Calculated properties

1. hexagonal CsMgCl3 in No. 194, (10-10)-oriented surface: r2SCAN surface energy σ 0.13 J m-2